Q: What does optB88-vdW//rev-vdW-DF2 give for the reaction Ru(cod)(CO)* → Ru(CO)* + cod* on Ru(0001) (cod: 1,5-cyclooctadiene) (remark: this method puts whole depositions too far uphill)?
A: The surface reaction energy ΔE, each adsorbate in its own cell is 0.48 eV.

Task: estimate the optB88-vdW//rev-vdW-DF2 result for the reaction CHCCC* → CHC* + C2* on Mo(110) (remark: not checked against measurements).
Answer: surface reaction energy ΔE, each adsorbate in its own cell -0.99 eV